Simulation summary

formula & symmetry & functional & enthalpy of formation [eV per atom] \\
\hline
TiIrPt & P6$_3$/mmc, hexagonal & GGA-PBEsol & -0.77 \\
LaCmCl6 & P-6 & GGA-PBEsol & -2.37 \\
beta-RuP$_4$ & - & GGA-PBEsol & -0.52 \\
Cr$_{12}$GaSn$_2$ & I4/m, tetragonal & MACE-MPA-0 (machine-learned potential) & 0.18 \\
ScMo2In4 & I4/mmm & MACE-MPA-0 (machine-learned potential) & 0.10 \\
Ti$_4$InGa & C2/m, monoclinic & r²SCAN & -0.29 \\
Sr$_4$Nb$_3$SbO$_{14}$ & Cm, monoclinic & r²SCAN & -3.01 \\
LaY$_5$As$_6$ & C2/m, monoclinic & GGA-PBEsol & -1.57 \\